Calculated properties

We ran DFT-PBE on Ta2CN [P-6m2, #187] (ε = +2.4% along [0001], all other strain components zero) and found that its lowest optical phonon at the zone centre (negative if imaginary) is 119.6 cm⁻¹.
We ran DFT-PBE on an ultrathin sheet of aluminium trichloride (both in-plane lattice constants changed by +1%) and found that its lowest optical phonon at the zone centre (negative if imaginary) is 103.1 cm⁻¹.